DFT results

With HSE06, we obtain for NbTi2C2N (Amm2) (remark: without LO-TO splitting) a highest zone-center phonon of 628 cm-1. With PBEsol, we obtain for Cs4AuHCl2 (P2/m) (+1.5% uniaxial strain along [010], other dimensions held) (remark: without LO-TO splitting) a highest zone-center phonon of 401 cm-1. With HSE06+D3(BJ), we obtain for CuC<sub>2</sub>NH<sub>2</sub>Br (P-1, No. 2) (biaxially strained by -1.2% in the (010) plane) (remark: without LO-TO splitting) a highest zone-center phonon of 3226 cm-1. With rVV10, we obtain for InSbSe3 (Cmc21) (+3% uniaxial strain along [100]) (remark: without LO-TO splitting) a highest zone-center phonon of 199 cm-1. With HSE06, we obtain for Sc<sub>2</sub>FeRuIn<sub>2</sub> (Amm2, No. 38) (uniaxial [100] strain of +1.2%) (remark: without LO-TO splitting) a highest zone-center phonon of 292 cm-1. Calculations on NbW (Cmme) with PBEsol (remark: without LO-TO splitting) yield a highest zone-center phonon of 228 cm-1. Calculations on KMgRhH<sub>6</sub> (F-43m, No. 216) with r2SCAN (remark: without LO-TO splitting) yield a highest zone-center phonon of 1952 cm-1. With r2SCAN, we obtain for Ga<sub>3</sub>AlPAs<sub>3</sub> (P3m1, No. 156) (remark: without LO-TO splitting) a highest zone-center phonon of 383 cm-1. Calculations on LaAuSO<sub>2</sub> (P2<sub>1</sub>, No. 4) (-3.6% biaxial strain in (001), no Poisson relaxation) with r2SCAN (remark: without LO-TO splitting) yield a highest zone-center phonon of 585 cm-1. Calculations on Na<sub>2</sub>CdSiS<sub>2</sub>Se<sub>2</sub> (Fmm2, No. 42) with HSE06 (remark: without LO-TO splitting) yield a highest zone-center phonon of 498 cm-1. With PBEsol, we obtain for YRhNi (Imma, No. 74) (remark: without LO-TO splitting) a highest zone-center phonon of 279 cm-1. Calculations on W6Ge2P (P-62m) with PET-OMat-S (machine-learned potential) (remark: without LO-TO splitting) yield a highest zone-center phonon of 431 cm-1. With r2SCAN, we obtain for antiperovskite Sc<sub>3</sub>InN (remark: without LO-TO splitting) a highest zone-center phonon of 476 cm-1. With r2SCAN, we obtain for CuMg<sub>3</sub>Zn<sub>2</sub> (Amm2, No. 38) (lattice parameters set to AgMg<sub>3</sub>Zn<sub>2</sub> values) (remark: without LO-TO splitting) a highest zone-center phonon of 307 cm-1. Calculations on Mg<sub>3</sub>ZnCd (Imm2, No. 44) (pressurized to 1 GPa) with r2SCAN (remark: without LO-TO splitting) yield a highest zone-center phonon of 288 cm-1. Calculations on TiMoP<sub>2</sub> (P-3m1, No. 164) with HSE06 (remark: without LO-TO splitting) yield a highest zone-center phonon of 429 cm-1. Calculations on phosphorus trichloride (P6<sub>3</sub>, No. 173) (pressurized to 1.5 GPa) with r2SCAN+D3(BJ) (remark: without LO-TO splitting) yield a highest zone-center phonon of 501 cm-1. Calculations on LuGaTe<sub>3</sub> (Cmc2<sub>1</sub>, No. 36) (lattice parameters set to ScGaTe<sub>3</sub> values) with rVV10 (remark: without LO-TO splitting) yield a highest zone-center phonon of 215 cm-1. Calculations on Sc<sub>2</sub>SnSe<sub>4</sub> (C2/m, No. 12) with PET-OMAD-S (machine-learned potential) (remark: without LO-TO splitting) yield a highest zone-center phonon of 275 cm-1. Calculations on MgPtSn (F-43m, No. 216) with HSE12 (remark: without LO-TO splitting) yield a highest zone-center phonon of 242 cm-1. Calculations on Ge4SSeTe2 (R3m) with PET-OMat-S (machine-learned potential) (remark: without LO-TO splitting) yield a highest zone-center phonon of 301 cm-1. With PET-MAD-S 1.6 (machine-learned potential), we obtain for GaAlAs<sub>2</sub> (R-3m, No. 166) (remark: without LO-TO splitting) a highest zone-center phonon of 246 cm-1. Calculations on sodium hydrogen selenide (P2<sub>1</sub>/m, No. 11) with r2SCAN+D3(BJ) (remark: without LO-TO splitting) yield a highest zone-center phonon of 2344 cm-1. Calculations on Pd<sub>3</sub>In (Pm-3m, No. 221) (uniaxial ε_[001] = +2%, ε<sub>⊥</sub> = 0) with PBEsol (remark: without LO-TO splitting) yield a highest zone-center phonon of 196 cm-1. Calculations on ScCuSe<sub>2</sub> (R-3m, No. 166) with PBEsol (remark: without LO-TO splitting) yield a highest zone-center phonon of 331 cm-1. With PET-MAD-S 1.6 (machine-learned potential), we obtain for LiLaO<sub>2</sub> (R-3m, No. 166) (remark: without LO-TO splitting) a highest zone-center phonon of 765 cm-1. With PBEsol, we obtain for Ti4Bi2Sb5As (Amm2) (remark: without LO-TO splitting) a highest zone-center phonon of 281 cm-1. With PET-OMAD-S (machine-learned potential), we obtain for TaW (Fd-3m, No. 227) (remark: without LO-TO splitting) a highest zone-center phonon of 202 cm-1. With r2SCAN, we obtain for ZnMg<sub>3</sub>S<sub>3</sub>Se (R3m, No. 160) (remark: without LO-TO splitting) a highest zone-center phonon of 397 cm-1. Calculations on Ba<sub>2</sub>ScO<sub>3</sub>F (P4/nmm, No. 129) (uniaxial [001] strain of -2.4%) with HSE06 (remark: without LO-TO splitting) yield a highest zone-center phonon of 620 cm-1. Calculations on MgCd<sub>5</sub>S<sub>2</sub>Te<sub>4</sub> (P3m1, No. 156) with PET-MAD-S 1.6 (machine-learned potential) (remark: without LO-TO splitting) yield a highest zone-center phonon of 362 cm-1. With PBEsol+SOC, we obtain for MgPtCuTl (F-43m, No. 216) (remark: without LO-TO splitting) a highest zone-center phonon of 240 cm-1.